Computed values

formula & symmetry & case & functional & result \\
\hline
InPd$_{2}$La$_{2}$ & P4/mbm & neutral Pd antisite on the In site, calculated in a cell of 30 atoms & r2SCAN meta-GGA & avg. 1NN radial relaxation around the defect (+ outward, − inward) 0.095 angstrom; maximum host-atom displacement 0.185 angstrom \\
Pt$_{4}$Fe & I4/m & (100) surface, slab thickness = 12.2 Å & HSE12s & computed VBM–CBM gap 0.00 eV \\